1. bare Ru(0001) surface versus a methylated amorphous SiO2 surface used to model SiOCH, with 2.8 Si-CH3 and 1.4 OH per nm², initial uptake of tricarbonyl(2,3-dimethylbutadiene)ruthenium with no inhibitor, under 10 Pa of precursor: transition-state theory on r2SCAN+rVV10 (no better than guessing on published processes) (remark: this method missed its lab check on sticking probabilities; first steps on ideal surfaces, not a film's selectivity; one patch of a glass that a learned potential made; the limits are for a further step that takes 1 s or no time; the slab may have a lower form; this approach missed its lab check on selectivity; uptake on Ru(0001) may be too high; uptake on SiOCH may be too low) lower bound on log10 of the ratio of uptake rates, Ru(0001) to SiOCH, at 250 °C 12.0, lower bound on log10 of the ratio of uptake rates, Ru(0001) to SiOCH, at 350 °C 11.1, upper limit of the common logarithm of the uptake rate on Ru(0001) divided by that on SiOCH, 250 °C 13.6, upper limit of the common logarithm of the uptake rate on Ru(0001) divided by that on SiOCH, 350 °C 13.7